Computed values

| Crystal | Symmetry | Case | Method | Electron effective mass [m_e] |
|---|---|---|---|---|
| C₄H₁₂Ag₂N₄O₈Pt | P2₁/c, no. 14 | at a pressure of 2 GPa | rVV10 | 1.72 |